Calculated properties

1. amorphous multicomponent oxide with In, Ga and Zn cations in a mole ratio of 10:1:1, In atom (bonded to 5 O at 2.06 to 2.29 Å), defect-free, melt-quenched sample 1: r2SCAN (remark: such values missed their lab check, which had only other elements; a learned potential made the glass; the sign means little, as η is near 1) quadrupole coupling C_Q of ¹¹⁵In 181 MHz, field-gradient asymmetry η 0.99
2. amorphous-phase InGaZnO4, In atom (bonded to 5 O; 2.99 Å from the defect) at interstitial H (charge +1; as a hydroxyl; nearest metals Ga at 2.3 Å, Zn at 2.6 Å, In at 2.8 Å, In at 2.9 Å and In at 3.0 Å): r2SCAN (remark: such values missed their lab check, which had only other elements; a learned potential made the glass; includes a lasting rearrangement of the glass) quadrupole coupling C_Q of ¹¹⁵In 234 MHz, field-gradient asymmetry η 0.74
3. amorphous multicomponent oxide with In, Ga and Zn cations in a mole ratio of 2:2:1, In atom (bonded to 6 O; 2.99 Å from the defect) at interstitial H (charge -1; as H on metal; nearest metals Ga at 1.8 Å, In at 2.0 Å, In at 2.7 Å, In at 3.0 Å and Ga at 3.0 Å): HSE06 on r2SCAN geometries (remark: such values missed their lab check, which had only other elements; a learned potential made the glass; usually not the lowest form at this charge) quadrupole coupling C_Q of ¹¹⁵In -298 MHz
4. amorphous-phase In2O3, In atom (bonded to 6 O; 2.84 Å from the defect) at interstitial H (charge -1; as a hydroxyl; nearest metals In at 2.6 Å, In at 2.7 Å, In at 2.8 Å, In at 2.8 Å and In at 3.1 Å): LAK on r2SCAN geometries (remark: such values missed their lab check, which had only other elements; a learned potential made the glass; it may ionize in a larger cell; metals trap two of the electrons, and in HSE06 such forms are almost never as stable as charge +1; includes a lasting rearrangement of the glass) quadrupole coupling C_Q of ¹¹⁵In -185 MHz
5. amorphous multicomponent oxide with In, Ga and Zn cations in a mole ratio of 4:1:1, In atom (bonded to 6 O; 3.75 Å from the defect) at an O vacancy (charge +2; the missing O was bonded to 3 In and 1 Ga; nearest metals In at 2.2 Å, In at 2.4 Å, Ga at 2.6 Å, In at 2.8 Å and In at 3.8 Å): r2SCAN (remark: such values missed their lab check, which had only other elements; a learned potential made the glass) quadrupole coupling C_Q of ¹¹⁵In 267 MHz, field-gradient asymmetry η 0.26
6. amorphous In-Ga oxide (In:Ga = 3:1), In atom (bonded to 6 O; 2.76 Å from the defect) at an O vacancy holding two H (charge 0; as two H on metals; the missing O was bonded to 3 In; nearest metals In at 1.9 Å, In at 2.1 Å, In at 2.1 Å, In at 3.7 Å and In at 3.7 Å): LAK on r2SCAN geometries (remark: such values missed their lab check, which had only other elements; a learned potential made the glass) quadrupole coupling C_Q of ¹¹⁵In -194 MHz
7. amorphous In-Ga-Zn oxide (In:Ga:Zn = 2:1:2), In atom (bonded to 6 O; 2.91 Å from the defect) at interstitial H (charge -1; as a hydroxyl; nearest metals Ga at 2.3 Å, In at 2.4 Å, Zn at 2.7 Å, In at 2.7 Å and Zn at 2.8 Å): HSE06 on r2SCAN geometries (remark: such values missed their lab check, which had only other elements; a learned potential made the glass; it may ionize in a larger cell; metals trap two of the electrons, and in HSE06 such forms are almost never as stable as charge +1) quadrupole coupling C_Q of ¹¹⁵In 124 MHz
8. amorphous multicomponent oxide with In, Ga and Zn cations in a mole ratio of 5:1:3, In atom (bonded to 6 O; 3.82 Å from the defect) at an O vacancy holding one H (charge +1; as H on metal; the missing O was bonded to 3 In and 1 Zn; nearest metals In at 1.9 Å, In at 2.5 Å, In at 2.5 Å, Zn at 2.6 Å and In at 3.3 Å): HSE06 on r2SCAN geometries (remark: such values missed their lab check, which had only other elements; a learned potential made the glass; includes a lasting rearrangement of the glass) quadrupole coupling C_Q of ¹¹⁵In 110 MHz